Computed values

[DFT-PBEsol] Si [Fd-3m, No. 227], ordered alloy with C on 1 of 32 Si sites, electrically neutral I-43m cell of Si31C, tensile test along [111], fully relaxed apart from the imposed strain (remark: not checked against measurements; earlier instabilities weren't tested): change in the ideal tensile strength from the pure host's = -4.5 %